First-principles data

formula & space group & system & functional & remark & result \\
\hline
reaction cyclo[CH(SiH2)CHCHCHCH]* → (Cp)* + SiH2* on Si-terminated ZrSi2(021) (axes c < a < b) & - & - & rev-vdW-DF2 & not checked against measurements & ΔE of reaction with adsorbates at infinite separation -0.24 eV \\
B20 CoSi & P213 & Mo on Co's site & PBEsol & not checked against measurements & change in defect formation energy at -1.5% volumetric strain under hydrostatic deformation 227 meV; change in defect formation energy at +1.5% volumetric strain under hydrostatic deformation -218 meV; strain-induced change in formation energy, (001) biaxial strain of -2% 380 meV; strain-induced change in formation energy, (001) biaxial strain of +2% -342 meV; change in defect formation energy at -1% strain under uniaxial stress along [100] 66 meV; change in defect formation energy at +1% strain under uniaxial stress along [100] -63 meV \\
amorphous SiO$_{2}$ with 4.1 OH/nm² & - & reaction O-[C4H12NSi]* + Hf(NO3)4 → O-Hf(NO3)3* + [C4H12NSi]NO3 at a full inhibitor layer of bis(dimethylamino)dimethylsilane (bound by SiMe2(NMe2)2 + H* → SiC4H12N* + C2H7N; 2.1 per nm²), less one molecule per cell,, 1.45 nm² slab cell, gas phase at 10 Pa & transition-state theory on optB88-vdW//r2SCAN+rVV10 & not checked against measurements; one patch of a glass that a learned potential made; the reference layer relaxed to a lower form; the slab has a lower form; with estimated vibrations & log10 of the rate constant from the adsorbed state in s⁻¹ at 250 °C -8.0 \\
ZnCl$_{2}$ on clean β-Ga$_{2}$O$_{3}$(010) & - & molecular adsorption, coverage 0.73 nm⁻² & HSE06-D3//r2SCAN+rVV10 & not checked against measurements; the surface is metastable, as it has a lower form; at best metastable, as a reacted form is lower in r2SCAN+rVV10 & adsorption energy, defined as E(adsorbate/surface) − E(surface) − E(free adsorbate) -3.08 eV \\
tetragonal BaTiO3 & P4mm & As on Ti's site, with the pure elements as reservoirs & r2SCAN with HSE06 band edges & the perfect host is probably unstable at 0 K; not checked against measurements & E$_{form}$ (E$_{F}$ at midgap) 6.11 eV; preferred defect charge q with the electron chemical potential at mid-gap 1 e \\
H$_{2}$Se(ads) on β-Si$_{3}$N$_{4}$(0001), surface termination 6.0 NH$_{2}$/nm² + 6.0 NH/nm² & - & coverage 0.67 per nm², reacted: split into SeH (unbound) and H (on N), 1 Se-H bond opened & RPBE-D3//r2SCAN+rVV10 & not checked against measurements; other products may be lower & reactive adsorption energy from the gas (negative if exothermic) -0.37 eV \\
decomposition of chemisorbed or physisorbed NH$_{3}$ to surface-bound NH$_{2}$ and H on Ni/Si-terminated NiSi(111) & - & - & rev-vdW-DF2 & this method missed its lab check & reaction barrier measured from the adsorbed reactant 0.72 eV; transition-state level on the energy profile, with the gas-phase reactant as zero -0.45 eV \\
anatase O$_{2}$Ti & I4$_{1}$/amd & $\mathrm{Al_{Ti}}$, +1 charge state, spin-1, near-Cs symmetry & PBEsol on HSE06 geometries & a lower, rearranged state exists & N↑ − N↓ summed over all Al atoms -0.01 electrons; N↑ − N↓ summed over all O atoms 2.12 electrons; N↑ − N↓ summed over all Ti atoms -0.11 electrons \\
Ru(PF$_{3}$)$_{4}$(a) → Ru(PF$_{3}$)$_{3}$(a) + PF$_{3}$(a) on the ruthenium (0001) surface & - & - & r2SCAN+rVV10//rev-vdW-DF2 & this method puts whole depositions too far uphill & ΔE of reaction with adsorbates at infinite separation -1.18 eV \\
one S atom on free-standing monolayer h-BN with a divacancy & - & - & rev-vdW-DF2 on r2SCAN+rVV10 geometries & r2SCAN+rVV10 missed the one such barrier measured; bonds of the sheet break open; the top is no saddle, but the path's highest minimum; only between two bound sites, not for getting free; leaving the opening costs more; partly strain, at r2SCAN+rVV10's lattice constant & activation barrier for migration from the landing site through the 2D layer 0.00 eV \\
a-In-Ga-O (cation ratio In:Ga = 1:2) & - & Ga atom (bonded to 5 O at 1.83 to 2.00 Å), pristine structure from quench run 1 & HSE06 on r2SCAN geometries & such values missed their lab check; a learned potential made the glass & ⁷¹Ga quadrupolar coupling constant C_Q -18.4 MHz \\
hydroxylated m-ZrO$_{2}$(-111), bridging OH coverage 4.5 nm⁻² & - & reaction O-H* + MoO2Cl2 → O-MoO2Cl* + HCl at a full inhibitor layer of ethanol (bound by EtOH + OH* → C2H5O* + H2O; 4.5 per nm²), less one molecule per cell,, 1.33 nm² slab cell, gas phase at 10 Pa & transition-state theory on HSE06-D3(BJ)//r2SCAN+rVV10 & not checked against measurements; a higher saddle may lie on the way; an unconfirmed saddle; with estimated vibrations & activation energy of the reaction from the adsorbed state, from the local Arrhenius slope at 400 °C 0.44 eV; log10 of the rate constant from the adsorbed state in s⁻¹ at 400 °C 10.0; log10 γ (γ = reaction probability per collision) at 400 °C 0.0 \\